Within MS-PBEl, TaPd (P4/nmm, #129) is found to have a volume per atom of 16 A^3/atom.
CsLaSe₂ (P3̄m1, #164) was studied in vdW-DF2, where its volume per atom equals 39 A^3/atom.
Hf3TaN (Pm-3m) was studied in DFT (r2SCAN), where its unit-cell edge length a equals 4.440 Å, its ρ equals 13.86 g/cc and its avg. NN distance r_NN equals 2.404 Å.
Within r²SCAN+D3(BJ), ScSb₃Se₄Te₂ (Pm, #6) is found to have a harmonic average of the effective mass of holes over crystal directions of 0.262 m_e.